formula & method & volumetric mass density [g/cc] & decomposition energy ΔEd (compound minus competing phases) [meV per atom] & expt. \\
\hline
lanarkite-type lead oxymolybdate & r²SCAN+U & 7.01 & -2 & density = 7.1 g/cm³ (single crystal) \\